First-principles data

tetragonal Hf₂ZrTiO₈ [#111] was studied in GGA-PBEsol (remark: doubtful: the cell and its end members may not have kept one structure), where its ΔE_mix vs. Pban HfZrO₄ and Pban HfTiO₄ equals -8.054 meV/atom.